Computed values

## zinc-blende GaAs [F-43m], Ga on As's site next to Ga on As's site, charge 0, spin 1, about Cs symmetry, nucleus: As with 4 Ga at 2.45 to 2.47 Å, 3.91 Å from the atom with the most spin
DFT-HSE06 results
remark: the ground state is unsure; the isotropic part lacks core polarization; in a test radical the isotropic part was over 25% off the all-electron value
isotropic hyperfine coupling to arsenic-75: 38.6 MHz
b(⁷⁵As) (anisotropic hf term, A∥ = a + 2b): -11.0 MHz